{"formula": "zinc-blende GaAs", "sg": "F-43m", "case": "interstitial Fe, charge +2, spin 2, about C3v symmetry, nucleus: Fe with 4 As at 2.48 to 2.61 Å and 6 Ga at 2.86 to 3.00 Å, part of the defect and with the most spin", "xc": "hybrid DFT (HSE06)", "remark": "transition-metal guests' couplings missed their lab check; the orbital term is left out, and may be large", "isotropic hyperfine constant a of iron-57 [MHz]": -12.0, "anisotropic ⁵⁷Fe hyperfine coupling constant b (A∥ = a + 2b) [MHz]": -4.43}
{"formula": "BN", "sg": "F-43m", "case": "Fe on B's site, charge -1, spin 2, about D2d symmetry, nucleus: Fe with 4 N at 1.84 Å, part of the defect and with the most spin", "xc": "DD-PBE0 on HSE06 geometries", "remark": "transition-metal guests' couplings missed their lab check; the orbital term is left out, and may be large", "isotropic hyperfine constant a of iron-57 [MHz]": -10.9, "anisotropic ⁵⁷Fe hyperfine coupling constant b (A∥ = a + 2b) [MHz]": 5.62}
{"formula": "diamond cubic Si", "sg": "Fd-3m", "case": "Au on Si's site next to interstitial Fe, charge +1, spin 1, about Cs symmetry, nucleus: Fe with 9 Si at 2.42 to 2.86 Å and 1 Au at 2.59 Å, part of the defect and with the most spin", "xc": "hybrid DFT (HSE06)", "remark": "transition-metal guests' couplings missed their lab check; may be spin-contaminated; the orbital term is left out, and may be large", "isotropic hyperfine constant a of iron-57 [MHz]": -13.2, "anisotropic ⁵⁷Fe hyperfine coupling constant b (A∥ = a + 2b) [MHz]": 3.71}
{"formula": "wurtzite AlN", "sg": "P63mc", "case": "Fe on Al's site, charge +1, spin 2, about C3v symmetry, nucleus: Fe with 4 N at 1.89 to 1.91 Å, part of the defect and with the most spin", "xc": "DD-PBE0 on HSE06 geometries", "remark": "transition-metal guests' couplings missed their lab check; the orbital term is left out, and may be large", "isotropic hyperfine constant a of iron-57 [MHz]": -13.1, "anisotropic ⁵⁷Fe hyperfine coupling constant b (A∥ = a + 2b) [MHz]": -2.94}